Simulation summary

At the r²SCAN level, a (210)-oriented surface of Bi₄Ca₁₂K₃Se₃Br₉ (space group Pm-3n, No. 223) (remark: may be polar) shows a surface energy σ of 0.45 J m⁻².

According to r²SCAN, a (01-12)-oriented surface of Ta₄TiN₅ (space group R-3m, No. 166) has a WF of 3.92 eV.

According to r2SCAN+rVV10, Rb₄AsCl₃ (space group P2₁, No. 4) has a V/N of 34.6 Å³ per atom.

At the HSE06 level, Hg₂Mg₈K₄₇I₆₃ (space group C2, No. 5) shows a theoretical band-gap energy of 2.09 eV.

At the r²SCAN level, the (10-14) surface of geikielite (MgTiO3) (space group R-3) shows a r2SCAN molecular adsorption energy of CH₄ of -0.16 eV.

According to r2SCAN+U, LiTi₇V₇O₂₈S (space group P1, No. 1) has an elastic shear modulus of 43 GPa and a Young's modulus (Y) of 114 GPa.

At the r²SCAN level, a (130)-oriented surface of Ta₂Sc₅N₈ (space group Cmcm, No. 63) shows a WF of 2.66 eV.

At the r2SCAN+U+rVV10 level, Mo₂Li₂O₇ (space group P-1, No. 2) shows a V/N of 12.1 Å³ per atom.

According to derived from HSE06, and from the study of doping limits (r2SCAN+rVV10, against HSE06's band edges), Ga₂MgTeSe₃ (space group P1, No. 1) has a doping-limit window width of 0.93 eV.

According to r²SCAN, CsRaBiTeO6 (space group P4/nmm) has a V/N of 16.2 Å³ per atom.

According to r2SCAN+rVV10, Ga₆InNi₈Zr (space group P4/mmm, No. 123) has a ρ_calc of 8.92 g/cm³, an energy relative to the most stable decomposition products of 61 meV atom⁻¹, a cohesive energy E_c of 4.51 eV per atom and an electronic density of states at the Fermi level N(E_F) of 0.43 per eV per atom.

At the DD-RSH-CAM with spin-orbit coupling level, PdMgTeO₆ (space group P4₂nm, No. 102) shows a theoretical excess of the smallest direct bandgap over the fundamental bandgap at the DD-RSH-CAM level of 0.00 eV.

At the r²SCAN level, RbTlGaAlS4 (space group C2/c) shows a V/N of 25.9 Å³ per atom.

At the r2SCAN+rVV10 level, CsAsS₃ (space group Immm, No. 71) shows a V/N of 30.2 Å³ per atom.

At the HSE06 level, Ga₃BN₄ (space group Cm, No. 8) shows a magnetic moment per atom of 0.00 Bohr magnetons per atom.

According to r²SCAN, Na₂Si₂O₅ (space group Pbam, No. 55) has a theoretical smallest direct band-gap energy E_g,dir of 4.33 eV.

According to r²SCAN, Si15C12N4 (space group I-43m) has a V/N of 10.4 Å³ per atom.

According to r2SCAN+rVV10, Na3CaBiO5 (space group C2/m) has a magnetic moment per atom of 0.00 Bohr magnetons per atom.

At the r2SCAN+rVV10 level, PbLi₂TeO₆ (space group Pnn2, No. 34) shows a V/N of 11.4 Å³ per atom.

According to HSE06, ordered Li₃Ba₀.₅Ca₁.₅PN₄ (space group P2₁/c, No. 14) has a theoretical band-gap energy of 2.52 eV.

According to r²SCAN, Fe₆GeSb₃ (space group R3m, No. 160) has a ρ_calc of 7.92 g/cm³, an energy relative to the most stable decomposition products of 113 meV atom⁻¹, a cohesive energy E_c of 3.88 eV per atom and an electronic density of states at the Fermi level N(E_F) of 0.26 per eV per atom.

At the LDA level, Pt4Si (space group Cmmm) shows a ρ_calc of 17.96 g/cm³, an energy relative to the most stable decomposition products of 20 meV atom⁻¹ and an electronic density of states at the Fermi level N(E_F) of 0.47 per eV per atom.

According to r²SCAN, GaRu₃ (space group P6₃/mmc, No. 194) has a theoretical band-gap energy of 0.00 eV.

At the r2SCAN+rVV10 level, the (010) surface of Cu2CdGeTeSe3 (space group Cm) shows a surface energy σ of 0.57 J m⁻².